[HSE06] GaMo4S8 [#216]: magnetic moment = 0.1 μB per atom